DFT results

Q: What does DFT (r2SCAN) give for CsKScBiS4 (P2/m)?
A: The density is 4.288 g/cm³, the mean distance to the nearest neighbour is 2.834 Å, the lattice constant a is 7.031 Å, the lattice constant b is 3.985 Å, the lattice constant c is 7.986 Å and the β of the conventional cell is 106.4 °.